Simulation summary

With r2SCAN, we obtain for V2BC (Cmcm) a net spin moment of 0.00 μB per atom.